non-crystalline W56N34B10 by r2SCAN (remark: a learned potential made the glass; this method failed its lab check) → thermal conductivity (electron + phonon) at 600 K 6.71 W/mK
amorphous W50N39Si11 by r2SCAN (remark: a learned potential made the glass; this method failed its lab check) → thermal conductivity (electron + phonon) at 100 K 1.09 W/mK, thermal conductivity (electron + phonon) at 150 K 1.53 W/mK, thermal conductivity (electron + phonon) at 200 K 1.94 W/mK, thermal conductivity (electron + phonon) at 250 K 2.36 W/mK, thermal conductivity (electron + phonon) at 400 K 3.62 W/mK, thermal conductivity (electron + phonon) at 500 K 4.49 W/mK
a-Cu50Nb12.5Ni12.5Ti12.5Zr12.5 by r2SCAN (remark: a learned potential made the glass; this method failed its lab check) → thermal conductivity (electron + phonon) at 600 K 9.72 W/mK
a-Mo46B34Al20 by r2SCAN (remark: a learned potential made the glass; this method failed its lab check) → thermal conductivity (electron + phonon) at 600 K 7.97 W/mK